First-principles data

In₂AuTi [#123], under uniaxial strain of -3.6% in the [001] direction
functional: optB88-vdW
density of states within about 0.2 eV of the Fermi level: 0.566 states/eV per atom
mean Fermi velocity: 4.032 10⁵ m/s
energy relative to the unstrained cell: 6.687 meV/atom
uniaxial stress, positive in tension: -2.709 GPa

RbCaSbBr6 [P312]
functional: DFT-LDA
remark: doubtful: it relaxed to a cell whose proportions differ from the given one's by over 8%
volume: 34.4 Å³ per atom